Within r2SCAN, P occupying a Ni site at the coincidence-site-lattice Σ9 (221)[1-10] symmetric tilt boundary in CsCl-type NiAl (X_Ni substitutional at the GB, distance to GB plane 2.7 Å, one X atom per 0.74 nm²) (remark: not checked against measurements) is found to have a segregation energy from a substitutional site in bulk NiAl (negative if bound) of -0.95 eV.